BaMg2F6 [P4/mmm] by r2SCAN -> density 3.84 g/cm³, cohesive energy 5.11 eV/atom
CsNbCl6 [R-3, #148] by r²SCAN+rVV10 -> magnetic moment 0.00 μB per atom